{"compound": "scandium silicide ScSi", "space_group": "Cmcm, no. 63", "system": "0.2 atomic percent excess silicon", "method": "r2SCAN + dilute-defect thermodynamics", "remark": "this method missed its lab check on diffusion in compounds", "effective activation energy at 300 °C of diffusion by the Sc vacancy, formation plus migration (along b) [eV]": 3.50, "effective activation energy at 300 °C of diffusion by the Sc antisite-vacancy pair, formation plus migration (along b) [eV]": 13.27, "effective activation energy at 300 °C of diffusion by the Sc interstitial, formation plus migration (along b) [eV]": 8.97}
{"compound": "Al3Sc", "space_group": "Pm-3m", "system": "0.2 at.% excess Sc", "method": "r2SCAN + dilute-defect thermodynamics", "remark": "this method missed its lab check on diffusion in compounds; a lower path may exist", "effective activation energy at 300 °C of diffusion by the Sc vacancy, formation plus migration [eV]": 6.47, "effective activation energy at 300 °C of diffusion by the divacancy, formation plus migration [eV]": 5.33}